Calculated properties

At the DFT (LDA) level, Cr3SnP (P-42_1m, tetragonal) (remark: doubtful) shows a N(E) within ~0.2 eV of E_F of 0.621 states/eV per atom, a spin polarization near the Fermi level of 31.84 % and a largest local magnetic moment (spin contribution) of 2.425 μ_B.
At the DFT-PBE level, TaMo2N3 (P-3m1, trigonal) shows a N(E) within ~0.2 eV of E_F of 0.567 states/eV per atom.
At the DFT-PBEsol level, LaGa3 (Pm-3m, cubic) (remark: doubtful) shows a N(E) within ~0.2 eV of E_F of 0.508 states/eV per atom.
According to DFT-PBEsol, cubic LaCoO3 has a N(E) within ~0.2 eV of E_F of 0.830 states/eV per atom and a spin polarization near the Fermi level of -80.17 %.
According to LDA+SOC, Ti3Ta2Cu5 (P3m1, trigonal) has a N(E) within ~0.2 eV of E_F of 1.000 states/eV per atom.
At the DFT-PBE level, Ge2Mo3C3Sn2 (P3m1) shows a N(E) within ~0.2 eV of E_F of 0.521 states/eV per atom.
At the DFT-PBE level, HfMoN2 (P3m1, trigonal) shows a N(E) within ~0.2 eV of E_F of 0.492 states/eV per atom.
According to revTPSS, bcc Ir has a N(E) within ~0.2 eV of E_F of 2.407 states/eV per atom, a largest local magnetic moment (spin contribution) of 0.002 μ_B and an energy relative to the face-centred cubic (fcc) structure of 658.8 meV/atom.